(1 0 0)-oriented ZrSnO4 surface (space group I-4m2), 5.9 Å film by PET-MAD-S 1.6+D3(BJ) (machine-learned potential) -> E_surf 1.23 J m-2
(1 0 1)-oriented Ti5Se4 surface (space group I4/m), 9.7 Å film by r2SCAN+D3(BJ)-ATM -> E_surf 1.65 J m-2
(0001)-oriented VRu3 surface (space group P63/mmc), 4.2 Å film by mBEEF (remark: doubtful: it includes the strain energy of another functional's geometry) -> E_surf 2.25 J m-2
(10-10)-oriented Cu5Si surface (space group P-62m), 15.2 Å film by HSE06 hybrid DFT (remark: doubtful: it includes the strain energy of another functional's geometry) -> E_surf 1.38 J m-2
(0 0 1)-oriented Pd6Au2Ag surface (space group C2/m), 7.9 Å film by r2SCAN+SOC (remark: doubtful: it includes the strain energy of another functional's geometry) -> E_surf 1.79 J m-2
(1 0 0)-oriented Fe2Pt4Ni3 surface (space group C2/m), 7.8 Å film by EAM (force field) -> E_surf 2.62 J m-2
(0 1 0)-oriented Mg2Cd2ZnS5 surface (space group Cm), 6.0 Å film by r2SCAN meta-GGA -> E_surf 0.58 J m-2
(1 1 0)-oriented chalcopyrite AgInSe2 surface, 4.3 Å film by DFT (PBEsol) -> E_surf 0.30 J m-2
TaNbNi (space group Fmmm), (110) surface, 8.4 Å film by PET-OMat-S (machine-learned potential) -> E_surf 2.52 J m-2
MgIr2In (space group Fm-3m), (110) surface, 8.9 Å film by DFT (PBEsol) -> E_surf 1.84 J m-2
(10-10)-oriented CoPt2 surface (space group P-62m), 12.6 Å film by HISS (remark: doubtful: it includes the strain energy of another functional's geometry) -> E_surf 0.68 J m-2
(10-11)-oriented Ba2SeH2 surface (space group P-3m1), 17.3 Å film by DFT (PBEsol) -> E_surf 0.69 J m-2
(1 1 0)-oriented NbV4Fe5 surface (space group P4/mmm), 4.0 Å film by r2SCAN meta-GGA (remark: doubtful) -> E_surf 2.30 J m-2
(1 0 0)-oriented InAl2P2Sb surface (space group I-4m2), 8.2 Å film by sX-LDA (remark: doubtful: it includes the strain energy of another functional's geometry) -> E_surf 0.81 J m-2
(10-10)-oriented YGa3Al2 surface (space group P-3m1), 7.8 Å film by HSE06 hybrid DFT (remark: doubtful: it includes the strain energy of another functional's geometry) -> E_surf 0.96 J m-2
(0 1 0)-oriented TiNbMo4 surface (space group Cmmm), 14.3 Å film by PET-OMat-S (machine-learned potential) -> E_surf 3.59 J m-2